Task: estimate the rev-vdW-DF2 result for (CH3)2NNH2/Rh(111) with 1.9 acac nm⁻² preadsorbed (1.57 nm² cell, acac: acetylacetonate).
Answer: shortest N–Rh bond length between adsorbate and surface 2.12 angstrom, length of the C–N bond in the adsorbed state 1.48 angstrom and N–N bond distance in the adsorbate 1.48 angstrom